First-principles data

Cd₂HgZnS₄ (space group P1, #1); LDA (remark: doubtful: it includes the strain energy of another functional's geometry); energy difference ΔE with respect to the Pm arrangement having 62% dissimilar-atom pairs -2.442 meV atom⁻¹
SnGe3STeSe2 (space group Amm2); PBEsol (remark: doubtful: the cells may differ in a second way, such as a distortion that only some of them made, so their differences needn't come from the stated change); energy difference ΔE with respect to the Pm arrangement having 62% dissimilar-atom pairs 11.46 meV atom⁻¹
Al₃SiCP₂N (space group Cm, #8); PBEsol; energy difference ΔE with respect to the Pm arrangement having 62% dissimilar-atom pairs 154.7 meV atom⁻¹
PbCd₂ZnSe₄ (space group Cm, #8); HSE06; energy difference ΔE with respect to the Pm arrangement having 62% dissimilar-atom pairs -10.16 meV atom⁻¹
Zn4TeSSe2 (space group P1); HSE06 (remark: doubtful: it includes the strain energy of another functional's geometry); energy difference ΔE with respect to the Pm arrangement having 62% dissimilar-atom pairs -3.890 meV atom⁻¹